Simulation summary

Within r²SCAN, K₂NdP₅O₁₅(111) surface (Cc) is found to have a surface energy of 0.72 J/m2.
chalcopyrite CdSnAs2 (I-42d) (temperature: 600) was studied in Boltzmann equation in r2SCAN+rVV10 (remark: without scattering by electrons), where its direction-averaged lattice contribution to the thermal conductivity at 600 K from Boltzmann transport theory at the r2SCAN level equals 3.31 W m-1 K-1, its κ_lat along the lowest-conductivity axis (T = 600 K, BTE, r²SCAN) equals 3.30 W m-1 K-1 and its lattice thermal conductivity anisotropy ratio κ_max/κ_min at 600 K (BTE, r2SCAN) equals 1.01.
Within r2SCAN+U, Y₂VO₅ (C2/c) is found to have a bulk modulus K of 96 GPa.
The (001) facet of Li₃TaO₄ (lithium orthotantalate) (P2/c) was studied in r²SCAN, where its surface energy equals 0.97 J/m2.
Within r2SCAN+rVV10, CaPdIn (Pnma) is found to have a volume per atom of 22.3 Å3/atom.
Y₂SiS (I4₁/amd) was studied in r²SCAN, where its total magnetic moment per atom equals 0.00 μB/atom.
Cs2LiAlCl6 (P-3m1) was studied in HSE06, on the structure from r2SCAN+rVV10, of the electrons alone, at long wavelengths, where its birefringence at the HSE06 level equals 0.002 and its refractive index n (HSE06) equals 1.656.
double perovskite Sr₂ScNbO₆ (P2₁/c) was studied in r²SCAN, where its volume per atom equals 13.1 Å3/atom.
Within r²SCAN, Ag₂ZrTe₃ (C2/m) is found to have a volumetric mass density of 6.67 g/cm³, a decomposition energy (negative if stable) of 2 meV/atom and a cohesive energy per atom of 3.62 eV atom⁻¹.
YCrB₄ (Pbam) was studied in Boltzmann equation in r2SCAN (remark: without scattering by electrons or spins), where its lattice thermal conductivity anisotropy ratio κ_max/κ_min at room temperature (BTE, r2SCAN) equals 1.26, its κ_lat along the lowest-conductivity axis (T = 300 K, BTE, r²SCAN) equals 46.53 W m-1 K-1 and its average lattice thermal conductivity at room temperature (r2SCAN) equals 51.47 W m-1 K-1.
MgBeGe₂As₄ (I4̄) was studied in B3LYP, of the electrons alone, at long wavelengths, where its birefringence δ equals 0.085 and its index of refraction (n) equals 3.268.
Within HSE06, Sc7Au2Te2 (Imm2) is found to have a total magnetic moment per atom of 0.00 μB/atom.
Ag₂HgSnSe₂S₂ (C2) was studied in r2SCAN+rVV10, where its volume per atom equals 25.9 Å3/atom.
ErBiO₃ (R3c) was studied in HSE06, where its formation energy equals -2.40 eV atom⁻¹.
Within r²SCAN, SrZnSi (P6₃/mmc) is found to have a volumetric mass density of 4.21 g/cm³, a decomposition energy (negative if stable) of -58 meV/atom, a cohesive energy per atom of 3.16 eV atom⁻¹ and a DOS at the Fermi level of 0.17 per eV per atom. When it is measured, the density is 4.13 g/cm³ (Ni2In type, direct density measurement).
Within HSE06, In5Se5Br (Pmn21) is found to have a minimum vertical separation between the two lowest conduction bands near the CBM (HSE06, up to 5 eV) of 0.00 eV.
Within r²SCAN, aragonite CaCO3 (Pnma) is found to have a formation energy of -2.43 eV atom⁻¹. Experimentally, it has a formation enthalpy of -1207 kJ/mol (BaCO3 type, 298 K).
The (131) surface of Sc2GaP (Cmcm) was studied in r2SCAN+rVV10, where its surface energy equals 1.43 J/m2.
BaMg₂Se₃ (Cmcm) was studied in r2SCAN+rVV10, where its bulk modulus K equals 44 GPa.
La2CoO4 (P42/ncm) (temperature: 300) was studied in r2SCAN+U (remark: without scattering by spins), where its phonon thermal conductivity κ_ph in the direction where it is highest, from the Boltzmann equation with r2SCAN+U at room temperature equals 2.52 W m-1 K-1, its r2SCAN+U BTE mean phonon thermal conductivity at room temperature neglecting phonon-isotope scattering equals 2.52 W m-1 K-1, its BTE-calculated LTC along the a axis at room temperature using r2SCAN+U equals 2.51 W m-1 K-1, its lattice thermal conductivity along the b axis at room temperature (BTE, r2SCAN+U) equals 2.51 W m-1 K-1 and its κ_L along c at room temperature (r2SCAN+U, phonon BTE) equals 2.52 W m-1 K-1.
Within phonons alone in r2SCAN, at 300 K, Pd₅InAs (P4/mmm) is found to have a conduction-electron mean free path at room temperature calculated with r2SCAN plus any correction for spin-orbit interaction of 28.7 nm and a phonon-limited electrical resistivity at room temperature of 12.76 μΩ cm.
Within r²SCAN, Sr₃Pt₃Si (Pmmn) is found to have a volume per atom of 26.4 Å3/atom.
Within r²SCAN, TiTa₃ (Amm2) is found to have a volume per atom of 17.8 Å3/atom.
Within r²SCAN, Li₃Nb₆O₁₁ (P3̄m1) is found to have an absorption length at 30.4 nm (TDDFT) of 7.2 nm, an absorption length at 58.4 nm (TDDFT) of 7.9 nm, a reflectivity at 30.4 nm (TDDFT) of 3 % and a reflectivity at 58.4 nm (TDDFT) of 9.6 %.